Computed values

Cs2PbO3 (Cmcm) by r²SCAN => shear modulus 12.6 GPa, Young's modulus 34.4 GPa, Poisson ratio 0.36, density 6.37 g/cm³, hydrostatic bulk modulus 41.7 GPa, universal anisotropy index 8.7
Sr$_2$AgZn$_3$ (Imm2, no. 44) by r²SCAN => field gradient Vzz (Sr) -2.67 ×10²¹ V/m², field gradient's asymmetry (Sr) 0.13, quadrupole coupling size (Sr) 19.7 MHz, highest NQR line (Sr) 3.28 MHz, field gradient Vzz (Ag) 9.68 ×10²¹ V/m², field gradient's asymmetry (Ag) 0.07
YGa$_6$Al (P4/mmm, no. 123) by r²SCAN => resistivity times mean free path along worst axis 12.0 ×10⁻¹⁶ Ω m²
YAlGe$_2$ (I4/mmm, no. 139) by r²SCAN => states at the Fermi level 0.24 per eV per atom
BaLa$_3$Ni$_2$O$_8$ (Amm2, no. 38) by r2SCAN+U => hole mass (along b) 0.28 m_e, hole mass (along a) 1.9 m_e, hole mass (along c) 3.0 m_e
C$_{30}$H$_{30}$Dy$_2$N$_2$O$_{16}$ (P$\bar{1}$, no. 2) by r2SCAN+rVV10 shifted to the HSE06 gap (remark: 4f levels left out) => onset of direct absorption at 1 per μm 4.43 eV, calculated onset above band gap 0.02 eV, onset of direct absorption at 10 per μm 4.81 eV, direct absorption at 589 nm 0.00 per μm, efficiency of an ideal solar cell 0.5 μm thick by direct absorption 0.0 %
CaWO4·2H2O (C2/c) by r2SCAN+rVV10 => electrons per atom (filled shells, W 5d) 3.2, band centre from the valence band top (filled shells, W 5d) -3.11 eV, electrons per atom (filled shells, O 2p) 4.9, band centre from the valence band top (filled shells, O 2p) -1.78 eV, electrons per atom (filled shells, H 1s) 0.3, band centre from the valence band top (filled shells, H 1s) -5.84 eV
Ti$_5$Sn$_3$P (P6$_3$/mcm, no. 193) by r²SCAN => interband ε2 (0.5 eV) 47, interband ε2 (0.75 eV) 36, interband ε2 (1 eV) 31, interband ε2 (1.25 eV) 29, interband ε2 (1.5 eV) 28, interband ε2 (2 eV) 17
C$_{11}$H$_{12}$ClN$_3$S$_2$ (P$\bar{1}$, no. 2) by HSE06 => calculated band gap 3.34 eV
Sr$_3$GeO (Imma, no. 74) by r2SCAN+rVV10 => energy above hull 0.0 meV/atom, cohesive energy 4.18 eV/atom, density 4.60 g/cm³
Y$_2$TeS$_2$ (Immm, no. 71) by r2SCAN+rVV10 => mean electron mass 0.50 electron masses
Sr2TbPaO6 (P21/c) by r²SCAN (remark: 4f levels left out) => energy above hull 0.0 meV/atom, density 7.01 g/cm³